Simulation summary

Within r2SCAN+rVV10, Sr2Au3Sn5 (Cmc21) is found to have a calculated E_g of 0.00 eV. PbTiO4 (lead titanium oxide) (I41md, tetragonal) was studied in HSE06, where its calculated E_g equals 2.69 eV. Within r2SCAN+rVV10, intermetallic Ca16Mg7ReBi16 (P1, triclinic) is found to have a calculated E_g of 0.38 eV. Rb24Pb7SnF48 (rubidium lead tin fluoride) (P-1, triclinic) was studied in HSE06, where its calculated E_g equals 2.19 eV.